Task: estimate the HSE06 on r²SCAN geometries result for the F-43m phase of GaSb with Cd-for-Ga substitution at 6.25% of the Ga positions (doping level 1.1×10²¹ cm⁻³) (periodic array of neutral dopants, at the undoped r2SCAN+rVV10 lattice, no spin-orbit coupling) (remark: this method missed its lab check).
Answer: Burstein–Moss shift ΔE$_{BM}$ (undoped host, rigid bands, same hole concentration) 0.694 eV, optical effective mass m*$_{opt}$ (undoped host, rigid bands, same hole concentration) 0.349 m₀ and rigid-band unscreened plasma energy of the pristine host at equal hole density 2.08 eV

Task: estimate the r2SCAN result for crystalline GaAlAs$_{2}$ (P-4m2) with 6.8×10²⁰ cm⁻³ of Se impurities at 3.12% As-site occupancy (ordered alloy, periodic array of neutral dopants, at the undoped r2SCAN lattice, no spin-orbit coupling) (remark: the same calculation in HSE06 missed its lab check; the sampled k-points may miss some valleys).
Answer: optical band gap widening (undoped host, same electron concentration, jellium background) 0.365 eV, optical effective mass m*$_{opt}$ of the dopant-free host with as many extra electrons and a uniform neutralizing background 0.329 m₀ and unscreened ħω_p (undoped host, same electron count, jellium background) 1.69 eV